Simulation summary

crystal & case & theory & remark & lower limit of log_10[R_uptake(Cu(111))/R_uptake(Si2N2O)] at 150 °C & lower limit of log_10[R_uptake(Cu(111))/R_uptake(Si2N2O)] at 250 °C & lower limit of log_10[R_uptake(Cu(111))/R_uptake(Si2N2O)] at 350 °C & orders of magnitude by which uptake on Cu(111) is faster than on Si2N2O at 150 °C, upper limit & orders of magnitude by which uptake on Cu(111) is faster than on Si2N2O at 250 °C, upper limit & orders of magnitude by which uptake on Cu(111) is faster than on Si2N2O at 350 °C, upper limit \\
\hline
bare Cu(111) versus amorphous Si2N2O with 1.7 NH2, 3.4 OH and 3.4 NH per nm² & initial uptake of HfCl4 with no inhibitor, precursor at 10 Pa & transition-state theory on r2SCAN+rVV10 (no better than guessing on published processes) & this method missed its lab check on sticking probabilities; first steps on ideal surfaces, not a film's selectivity; one patch of a glass that a learned potential made; the limits are for a further step that takes 1 s or no time; the slab has a lower form; this approach missed its lab check on selectivity; uptake on Si2N2O may be too high & -3.0 & -5.5 & -7.1 & 0.0 & 0.0 & 0.1 \\